AsBaCu (P6₃/mmc) / r2SCAN+rVV10 / density: 6.18 g/cm³ / energy above competing phases: -43 meV/atom / cohesive energy: 4.05 eV/atom / states at Fermi level: 0.07 per eV per atom
F₁₂Pb₂Sr₃Tl₂ (Cm) / DFT (r2SCAN) / density: 6.21 g/cm³ / cohesive energy: 4.53 eV/atom
BaSn₃ (Pm3̄m) / DFT-PBE / density: 6.61 g/cm³ / cohesive energy: 3.24 eV/atom / states at Fermi level: 0.25 per eV per atom
B₂BaIr₂ (I4/mmm) / DFT (r2SCAN) / density: 10.16 g/cm³ / energy above competing phases: -46 meV/atom / cohesive energy: 6.34 eV/atom / states at Fermi level: 0.23 per eV per atom
AsSi₂TeZr₂ (I4/mmm) / DFT (r2SCAN) / density: 5.76 g/cm³ / energy above competing phases: 42 meV/atom / cohesive energy: 5.16 eV/atom / states at Fermi level: 0.28 per eV per atom
CdH₆I₂P₂ (Imma) / r2SCAN+rVV10 / density: 3.34 g/cm³ / energy above competing phases: -19 meV/atom / cohesive energy: 2.54 eV/atom
LiBa2LuSi2 (Pmc21) / r2SCAN+rVV10 / density: 4.86 g/cm³ / energy above competing phases: 59 meV/atom / cohesive energy: 3.87 eV/atom
CsPb₂Pd₂ (I4/mmm) / DFT (r2SCAN) / density: 8.06 g/cm³ / energy above competing phases: 70 meV/atom / cohesive energy: 3.18 eV/atom / states at Fermi level: 0.44 per eV per atom
HgTiO3 (R-3c) / DFT (r2SCAN) / density: 8.62 g/cm³ / energy above competing phases: 73 meV/atom / cohesive energy: 4.82 eV/atom
Ag₂Br₃Cs₂I (Pmma) / r2SCAN+rVV10 / density: 5.14 g/cm³ / energy above competing phases: 9 meV/atom / cohesive energy: 2.92 eV/atom
YZrBi (P4/nmm) / DFT-PBE / density: 8.03 g/cm³ / energy above competing phases: 24 meV/atom / cohesive energy: 4.89 eV/atom / states at Fermi level: 0.93 per eV per atom
Al₃GaO₆ (Cm) / DFT (r2SCAN) / density: 4.26 g/cm³ / energy above competing phases: 16 meV/atom / cohesive energy: 6.05 eV/atom
Be₂MgN₂ (P3̄m1) / r2SCAN+rVV10 / density: 3.10 g/cm³ / energy above competing phases: -99 meV/atom / cohesive energy: 5.10 eV/atom
FHfN (P2₁/c) / DFT-PBEsol / density: 9.53 g/cm³
BaRe2P2 (I4/mmm) / DFT (r2SCAN) / density: 9.28 g/cm³ / energy above competing phases: 48 meV/atom / cohesive energy: 5.41 eV/atom / states at Fermi level: 0.62 per eV per atom
Co₄HfSi₄Sr₂ (I4/mmm) / DFT (r2SCAN) / density: 5.85 g/cm³ / energy above competing phases: 17 meV/atom / cohesive energy: 4.85 eV/atom / states at Fermi level: 0.41 per eV per atom
Ca₄I₄Pb (C2/m) / rev-vdW-DF2 / density: 4.26 g/cm³ / energy above competing phases: 100 meV/atom
CaMn₂O₅ (C2/m) / r2SCAN+U / density: 4.45 g/cm³ / energy above competing phases: 217 meV/atom
Au (Fm-3m) / DFT (r2SCAN) / density: 18.65 g/cm³ / cohesive energy: 3.42 eV/atom / states at Fermi level: 0.27 per eV per atom [measured: density = 19.32 g/cm³ (cast), cohesive energy = 3.81 eV per atom (fcc)]
Au₂CTi₂ (P3̄m1) / DFT (r2SCAN) / density: 11.32 g/cm³ / energy above competing phases: 39 meV/atom / cohesive energy: 5.41 eV/atom / states at Fermi level: 0.43 per eV per atom
LaAl4 (Imma) / DFT (r2SCAN) / density: 3.93 g/cm³ / energy above competing phases: 43 meV/atom / cohesive energy: 4.00 eV/atom / states at Fermi level: 0.30 per eV per atom [measured: LaAl4 (tetragonal, I4/mmm): density = 4.08 g/cm³ (X-ray density)]
antifluorite Mg₂Sn / DFT (r2SCAN) / density: 3.60 g/cm³ / energy above competing phases: -65 meV/atom / cohesive energy: 2.49 eV/atom [measured: density = 3.57 g/cm³ (antifluorite)]
O₂RbY (P6₃/mmc) / DFT (r2SCAN) / density: 5.03 g/cm³ / cohesive energy: 5.59 eV/atom
BaCd2TeO6 (R3) / r2SCAN+rVV10 / density: 7.12 g/cm³ / energy above competing phases: 72 meV/atom / cohesive energy: 4.19 eV/atom